Computed values

* Zr4CoPd [P4/mcc], (101) surface, 6.2 Å film: r2SCAN work function 3.58 eV